rhombohedral Be4HgS5 [No. 160] by PET-MAD-S 1.6 (machine-learned potential) (remark: without LO-TO splitting) => top zone-centre optical mode 653 cm⁻¹
tetragonal CaOs2As2 [No. 139] by DFT (PBEsol) (remark: without LO-TO splitting) => top zone-centre optical mode 277 cm⁻¹
monoclinic SnSe2O6 [No. 14], ε_biax = +2.4% in the (100) plane, all other strains zero by SevenNet-l3i5 (machine-learned potential) (remark: without LO-TO splitting) => top zone-centre optical mode 823 cm⁻¹
MgCdGe2P3As [P1], +4.5% uniaxial strain along [010], other dimensions held by DFT (PBEsol) (remark: without LO-TO splitting) => top zone-centre optical mode 350 cm⁻¹